DFT results

Formula & Theory & Shortest adsorbate-to-substrate N–Rh bond distance [Å] & Shortest adsorbate-to-substrate Si–Rh bond distance [Å] & N–Si bond distance in the adsorbate [Å] \\
\hline
SiN on Rh(111) & rev-vdW-DF2 & 1.97 & 2.40 & 1.81 \\